Compound & Symmetry & Case & Theory & Remark & Result & experiment \\
\hline
alpha-lead fluoride & Pnma & - & DFT (r2SCAN) & - & directionally averaged hole effective mass (harmonic mean) 1.764 m0 & - \\
HfPtS$_4$ & P2/m & uniaxial [001] strain of -4.5%, laterally clamped & revTPSS & - & directionally averaged hole effective mass (harmonic mean) 0.475 m0 & - \\
Ag$_4$NBr & P-43m & - & DFT (PBEsol) & doubtful & directionally averaged hole effective mass (harmonic mean) 0.960 m0 & - \\
rhombohedral BiAlO3 & R3c & -1.5% biaxial strain in the (0001) plane & DFT (r2SCAN) & - & directionally averaged hole effective mass (harmonic mean) 1.884 m0; energy relative to the unstrained structure 7.156 meV/atom; average of the two in-plane principal stresses (tension taken as positive) -6.689 GPa & - \\
Y$_6$InAlN$_8$ & C2/m & - & DFT (PBEsol) & - & directionally averaged hole effective mass (harmonic mean) 0.684 m0; VRH shear modulus G 101.2 GPa; isotropic Young's modulus in the Voigt–Reuss–Hill (VRH) scheme 254.7 GPa & - \\
cubic AlLaO$_3$ & - & uniaxial [110] strain of +3%, laterally clamped & DFT (r2SCAN) & - & directionally averaged hole effective mass (harmonic mean) 0.952 m0; energy relative to the unstrained structure 11.96 meV/atom; uniaxial stress (tension positive) 11.37 GPa & - \\
WMoS$_2$Te$_2$ & - & two-dimensional (2D) nanosheet, under an in-plane biaxial strain of +1% & DFT (PBEsol) & - & directionally averaged hole effective mass (harmonic mean) 0.531 m0; energy relative to the unstrained structure 2.378 meV/atom; mean in-plane stress (σ$_{xx}$ + σ$_{yy}$)/2 (negative in compression) 1.270 N/m & - \\
TaVO$_5$ & Cm & - & DFT (PBE) & - & directionally averaged hole effective mass (harmonic mean) 2.163 m0 & - \\
SrTiO$_3$ (strontium titanate) & P6$_3$/mmc & - & RPBE & - & directionally averaged hole effective mass (harmonic mean) 1.459 m0 & - \\
Sn$_3$Ge$_3$N$_8$ & R3 & - & DFT (PBE) & doubtful & directionally averaged hole effective mass (harmonic mean) 1.730 m0 & - \\
InGa$_3$Al$_4$N$_8$ & Cm & under uniaxial strain of +1% in the [001] direction & DFT (r2SCAN) & - & directionally averaged hole effective mass (harmonic mean) 0.828 m0; energy relative to the unstrained structure 0.997 meV/atom; uniaxial stress (tension positive) 2.948 GPa & - \\
anatase titanium dioxide & - & biaxially strained by +1% in the (110) plane & AM05 & doubtful & directionally averaged hole effective mass (harmonic mean) 1.433 m0 & unstrained TiO2 (anatase, I41/amd): hole mass = 0.8 m_e \\
B2NP & P-6m2 & - & GLLB-SC & - & directionally averaged hole effective mass (harmonic mean) 0.118 m0 & - \\
CdHgZn$_2$S$_4$ & P3m1 & - & DFT (PBE) & - & directionally averaged hole effective mass (harmonic mean) 0.300 m0; VRH shear modulus G 21.74 GPa; isotropic Young's modulus in the Voigt–Reuss–Hill (VRH) scheme 58.02 GPa; elastic modulus C$_{11}$ 84.81 GPa; elastic modulus C$_{12}$ 43.76 GPa & - \\
BaFBr & P4/nmm & fixed BaFCl cell & PBEsol+D3 & - & directionally averaged hole effective mass (harmonic mean) 0.963 m0 & - \\
NaLiB$_2$O$_4$ & I-4 & at 4.5 gigapascals & DFT (PBE) & doubtful & directionally averaged hole effective mass (harmonic mean) 3.284 m0 & - \\
SbSCl (antimony sulfochloride) & Pnma & - & r²SCAN+D3(BJ) & - & directionally averaged hole effective mass (harmonic mean) 0.691 m0 & - \\
SnS$_2$ (tin disulfide) & - & two-dimensional (2D) nanosheet, under an in-plane biaxial strain of +4.5% & rSCAN & - & directionally averaged hole effective mass (harmonic mean) 1.813 m0; energy relative to the unstrained structure 41.81 meV/atom; mean in-plane stress (σ$_{xx}$ + σ$_{yy}$)/2 (negative in compression) 3.603 N/m & - \\
La3AgSiS7 & P63 & -0.5% biaxial strain in the (0001) plane & PBE+D3(BJ) & - & directionally averaged hole effective mass (harmonic mean) 1.251 m0 & - \\
Ga$_2$AlBN$_4$ & Cm & - & DFT (PBEsol) & - & directionally averaged hole effective mass (harmonic mean) 0.609 m0 & - \\
GeSiO$_4$ & Ima2 & at 3 gigapascals & revTPSS & doubtful & directionally averaged hole effective mass (harmonic mean) 2.112 m0 & - \\
GeSi$_9$ & Imm2 & - & DFT (PBEsol) & - & directionally averaged hole effective mass (harmonic mean) 0.208 m0 & - \\
RbLaSn2O6 & P4/mmm & +1.5% biaxial strain in the (100) plane, other dimensions held & DFT (PBEsol) & doubtful & directionally averaged hole effective mass (harmonic mean) 2.658 m0; energy relative to the unstrained structure 6.441 meV/atom & - \\
K$_2$TaNbO$_6$ & P4mm & under uniaxial strain of +1.5% in the [100] direction & optB88-vdW & doubtful & directionally averaged hole effective mass (harmonic mean) 1.520 m0 & - \\